DFT results

CSe2 in P4_2/mnm was studied in r2SCAN+D3(BJ), where its atomic volume equals 30.7 Å3/atom.
quaternary Heusler CoFeGaMn in F-43m (-0.75% (001) biaxial strain) was studied in PBEsol, where its atomic volume equals 11.1 Å3/atom.